DFT results

## CO* → C* + O* on CO-precovered Ru(0001) (9.8 CO/nm²), supercell area of 1.02 nm²
r2SCAN+rVV10//rev-vdW-DF2 results
remark: not checked against measurements
energy of reaction with all species adsorbed separately: 0.37 eV

## NH$_3$* → NH$_2$* + H* on Mo(110) already carrying 7.1 × 10¹⁴ NH/cm², supercell area of 1.12 nm²
r2SCAN+rVV10//rev-vdW-DF2 results
remark: not checked against measurements; the layer rearranges into a lower form than its reference; the layer has a lower arrangement that the search missed; the search may have missed a lower arrangement of the layer
energy of reaction with all species adsorbed separately: -0.94 eV